Simulation summary

Formula  Symmetry  Theory  Result
Zr<sub>5</sub>Si<sub>3</sub>N  P6<sub>3</sub>/mcm  a learned potential, at 300 K with vibrations, on a structure that the potential relaxed and DFT didn't  volume at 300 K with vibrations by a learned potential 16.79 Å³ per atom
Y2Au2Sn  P42/mnm  r2SCAN+rVV10  density 9.97 g/cm³; energy above competing phases 28 meV/atom; cohesive energy 4.88 eV/atom; states at Fermi level 0.32 per eV per atom